Simulation summary

| Crystal | Space group | Method | Result |
|---|---|---|---|
| ilmenite-type CaPbO3 | R-3 | r2SCAN | theoretical density 6.783 g/cm³; average nearest-neighbour interatomic distance 2.183 Å; lattice parameter a 5.711 Å; lattice parameter c 15.36 Å; average distance from the Pb site to its 6 nearest neighbors 2.201 Å |
| ZrPtGa2 | No. 63 | HSE06 | mean atomic volume 17 A^3/atom |